DFT results

Crystal; Symmetry; System; Theory; Remark; Result
monoclinic hafnium oxide; P21/c; F–H complex (F_O–H_i), O site in a shell of 3 Hf, mean radius 2.08 Å, charge states 0 and -1 with net moments of 0 μB and 1 μB respectively; HISS; "one charge is never the lowest (negative U); such values missed their lab check"; E_abs for electron photoemission to the conduction band from q = -1 (vertical) 1.30 eV
β-silicon nitride; P63/m; C–H complex (C_Si–H_i), N↑ − N↓ equivalent to 1 μB at q = -2 and 0 μB at q = -3, higher-lying local minimum at q = -2; r²SCAN; "one charge is never the lowest (negative U); such energies were too low in their lab check"; "E_abs for electron photoemission to the conduction band from q = -3 (vertical) 3.55 eV; vertical emission energy for radiative capture of a hole by the defect in charge state -3 1.44 eV"
β-Ga2O3; C2/m; W on Ga's site, on the Ga site with 6 O neighbours at a mean 2.00 Å, net spin 2 μB at charge +1 and 3 μB at charge 0; r²SCAN; "one charge would lose its carrier to a band; such energies were too low in their lab check"; E_abs for electron photoemission to the conduction band from q = 0 (vertical) 0.66 eV
IGZO; P2/m; Mg–vacancy complex (Mg_Zn–V_O), ordered-cation cell, O site, neighbours 3 In + 1 Zn, d_avg = 2.12 Å, M = 1 μB (q = +1), M = 0 μB (q = 0), metastable at q = 0; r²SCAN; "one charge is never the lowest (negative U); the pair isn't bound at some charges; such energies were too low in their lab check"; "E_abs for electron photoemission to the conduction band from q = 0 (vertical) 1.04 eV; vertical emission energy for radiative capture of a hole by the defect in charge state 0 0.75 eV"
alpha-alumina; -; substitutional Rh impurity at the Al site (Rh_Al), M_tot = 2 μ_B at q = -2, M_tot = 1 μ_B at q = -3; HSE; "one charge is never the lowest (negative U); such energies were too low in their lab check"; "E_abs for electron photoemission to the conduction band from q = -3 (vertical) 3.01 eV; vertical emission energy for radiative capture of a hole by the defect in charge state -3 5.11 eV"
silicon; -; C–vacancy complex (C_Si–V_Si), M_tot = 1 μ_B at q = -1, M_tot = 0 μ_B at q = -2; DD-r²SCAN; "the spin is unsure; a lower electronic state was found; such values missed their lab check"; "E_abs for electron photoemission to the conduction band from q = -2 (vertical) 0.40 eV; vertical emission energy for radiative capture of a hole by the defect in charge state -2 0.75 eV"
monoclinic ZrO2; P21/c; S on O's site, on the O site with 3 Zr neighbours at a mean 2.09 Å, net spin 0 μB at charge 0 and 1 μB at charge -1; HISS; such values missed their lab check; E_abs for electron photoemission to the conduction band from q = -1 (vertical) 1.21 eV
bixbyite indium oxide; -; substitutional Cu impurity at the In site (Cu_In), indium site having 6 oxygen neighbours, mean distance 2.19 Å, excess of spin-up over spin-down worth 2 μB at charge 0 and 1 μB at charge -1, charge 0 relaxed to a metastable form; r²SCAN; such energies were too low in their lab check; E_abs for electron photoemission to the conduction band from q = -1 (vertical) 1.08 eV
wurtzite GaN; P63mc; interstitial Mo, net spin 2 μB at charge +2 and 1 μB at charge +1; r²SCAN; such energies were too low in their lab check; "E_abs for electron photoemission to the conduction band from q = +1 (vertical) 1.12 eV; vertical emission energy for radiative capture of a hole by the defect in charge state +1 1.25 eV"
4H-silicon carbide; -; Ag interstitial (Ag_i), M_tot = 0 μ_B at q = +1, M_tot = 1 μ_B at q = 0; HISS; "one charge is never the lowest (negative U); such values missed their lab check"; "E_abs for electron photoemission to the conduction band from q = 0 (vertical) 1.90 eV; vertical emission energy for radiative capture of a hole by the defect in charge state 0 1.78 eV"